{"formula": "La2Y2Sc2O9", "sg": "Cm", "case": "neutral Y-on-La antisite (site 1 of 2), 30-atom cell, from the pure elements", "xc": "vdW-DF-C09", "remark": "doubtful: it includes the strain energy of another functional's geometry", "ΔEf [eV]": -0.37}
{"formula": "GdSiO", "sg": "No. 12", "case": "neutral gadolinium self-interstitial (Gd_i), vs. pure elements, 24 atoms/cell", "xc": "DFT (PBEsol)", "ΔEf [eV]": 3.60}
{"formula": "Zr2Ti3NbN6", "sg": "Pmm2", "case": "neutral N vacancy (site 6 of 6), 48-atom cell, from the pure elements", "xc": "DFT (PBEsol)", "ΔEf [eV]": 2.46}
{"formula": "ZnCuNiY", "sg": "No. 160", "case": "neutral yttrium-on-copper antisite (Y_Cu), vs. pure elements, 32 atoms/cell", "xc": "DFT (PBEsol)", "ΔEf [eV]": 1.12}
{"formula": "In2Ni2Ca", "sg": "No. 139", "case": "neutral calcium-on-indium antisite (Ca_In), vs. pure elements, 25 atoms/cell", "xc": "r2SCAN meta-GGA", "ΔEf [eV]": 0.61}
{"formula": "AlCu3Pt", "sg": "No. 160", "case": "neutral copper monovacancy (V_Cu) (next to 3 Al and 9 Cu), vs. pure elements, 35 atoms/cell", "xc": "DFT (PBEsol)", "ΔEf [eV]": 1.27}
{"formula": "Ca3TaNb3N8", "sg": "R-3m", "case": "neutral Ta-on-Nb antisite, 30-atom cell, from the pure elements", "xc": "MACE-MPA-0 (machine-learned potential)", "ΔEf [eV]": -0.56}
{"formula": "alpha-cristobalite GeO2", "sg": "P41212", "case": "neutral Ge vacancy, 24-atom cell, O-rich", "xc": "DFT-LDA", "remark": "doubtful: it includes the strain energy of another functional's geometry", "ΔEf [eV]": 6.22}
{"formula": "In3Rh2Ti3", "sg": "No. 189", "case": "neutral indium-on-titanium antisite (In_Ti), vs. pure elements, 24 atoms/cell", "xc": "DFT (PBEsol)", "ΔEf [eV]": 1.30}
{"formula": "Al11RhLa", "sg": "No. 2", "case": "neutral aluminum monovacancy (V_Al) (next to 10 Al), vs. pure elements, 26 atoms/cell", "xc": "LAK", "remark": "doubtful: it includes the strain energy of another functional's geometry", "ΔEf [eV]": 0.24}
{"formula": "trigonal BaSi2", "sg": "P-3m1", "case": "neutral Si-on-Ba antisite, 27-atom cell, Si-rich", "xc": "AM05", "remark": "doubtful: it includes the strain energy of another functional's geometry", "ΔEf [eV]": 1.84}
{"formula": "AlCuLu", "sg": "No. 157", "case": "neutral aluminum-on-copper antisite (Al_Cu) (6-fold site), vs. pure elements, 27 atoms/cell", "xc": "HSE06 hybrid DFT", "remark": "doubtful: it includes the strain energy of another functional's geometry", "ΔEf [eV]": 0.46}